1. a-InGaZnO (In:Ga:Zn = 3:1:2), O atom (neighbours Ga at 1.87 Å (which has 4 O), In at 2.10 Å (5 O), In at 2.21 Å (6 O); 2.52 Å from the defect) at an O vacancy with one H 2.8 Å away (charge -1; as H on metal; the missing O was bonded to 2 In, 1 Ga and 1 Zn; the metals nearest to the vacant site are In at 1.5 Å, In at 2.1 Å, Zn at 2.2 Å, Ga at 2.2 Å and Ga at 3.4 Å): LAK ΔSCF on r2SCAN geometries (remark: not checked against measurements; a learned potential made the glass; metals trap two of the electrons, and in HSE06 such forms are almost never as stable as charge +1; without the cell's charged background, about 0.2 eV higher per unit of positive charge) ΔBE(O 1s) relative to the O mean in the defect-free film 0.53 eV
2. a 3-atom In cluster on Rh(111), lowest form found, unreacted with the surface: PBEsol (remark: the same calculation in r2SCAN+rVV10 missed its lab check) binding energy per atom relative to isolated adatoms (positive = bound) 0.07 eV, energy required to detach a single atom from the cluster onto the bare surface as an isolated adatom 0.14 eV, binding energy per atom relative to free atoms (positive = bound) 3.77 eV
3. HfZrO4 (HZO) in Pc, W at the Hf position, polar orthorhombic phase, Hf and Zr in alternate (001) planes, charge 0, spin 1, about C1 symmetry, nucleus: O with 1 W at 2.09 Å, 2 Zr at 2.16 to 2.27 Å and 1 Hf at 2.23 Å, 2.09 Å from the atom with the most spin: PBEsol on HSE06 geometries ¹⁷O isotropic hyperfine coupling constant 1.61 MHz, anisotropic part b of the ¹⁷O hyperfine interaction (A∥ = a_iso + 2b) 1.87 MHz, ¹⁷O quadrupole coupling constant 1.52 MHz, site spin magnetisation (Voronoi-cell integration) 0.067 electrons
4. vacancy-compensated Ba-doped HfO2 in the antipolar Pbca structure, 6.25% Ba on cation sites, 3.12% V_O on O sites, epitaxially strained to the (111) plane of the polar phase at +2% biaxial strain, in its own lowest-energy orientation, single Hf30Ba2O62 SQS: HSE06 on r2SCAN+rVV10 geometries (remark: not checked against measurements) calculated E_gap (counting any defect levels) 5.7 eV
5. Cl on O's site in amorphous In-Ga-Zn oxide (In:Ga:Zn = 1:3:2), at an O site originally bonded to Ga at 1.79 Å, Zn at 1.94 Å, Zn at 2.10 Å, In at 2.41 Å: DD-PBE0 (remark: a learned potential made the glass; not checked against measurements; one site in one model; includes a lasting rearrangement of the glass) Fermi level, counted upwards from the conduction band minimum, at which the ion takes two electrons and parts into a neutral O vacancy and a distant ion (charge +1) -0.82 eV
6. amorphous gallium-zinc oxide (5:1 Ga:Zn), Ga atom (bonded to 4 O; 3.60 Å from the defect) at an O vacancy (charge +2; the missing O was bonded to 3 Ga; nearest metals Ga at 1.9 Å, Ga at 2.8 Å, Ga at 2.9 Å, Ga at 3.1 Å and Ga at 3.6 Å): r2SCAN (remark: not checked against measurements; a learned potential made the glass; includes a lasting rearrangement of the glass; without the cell's charged background, about 0.2 eV higher per unit of positive charge; with the core hole its sign may differ) ΔEB(Ga 1s, initial state) with respect to the pristine-film Ga average -0.15 eV, initial-state Ga 1s core-level shift (CLS) from the same atom's binding energy in the pristine structure -0.19 eV
7. iPr-amd* + HCOOH* → HiPr-amd* + HCOO* on the Co(0001) surface, HiPr-amd: N,N'-diisopropylacetamidine, iPr-amd: N,N'-diisopropylacetamidinate: harmonic transition-state theory on r2SCAN+rVV10//rev-vdW-DF2 (remark: the same calculation in rev-vdW-DF2 missed its lab check on barriers) log10 of the forward rate constant in site⁻¹ s⁻¹ at 200 °C and unit coverages 8.8, log10 of the forward rate constant in site⁻¹ s⁻¹ at 300 °C and unit coverages 9.3, log10 of the forward rate constant in site⁻¹ s⁻¹ at 400 °C and unit coverages 9.7, log10 of the site-normalized backward rate constant in s⁻¹ at unit coverages, 300 °C 8.7
8. hydroxylated (-111) surface of monoclinic HfO2 with 2.3 terminal OH/nm² and 2.3 bridging OH/nm², band of the bend of OH bonded to two Hf (the lower in wavenumber of 2 such; 2 modes per cell) at the reacting site after the step O-H* + MoOCl4 → O-MoOCl3* + HCl, cell area 1.3 nm²: r2SCAN+rVV10 (remark: not checked against measurements; other bonds also changed, which the equation doesn't show; the product may have lower forms; less sure, as it couples to atoms that were held) IR intensity per cell from the dynamic dipole normal to the surface 17 km/mol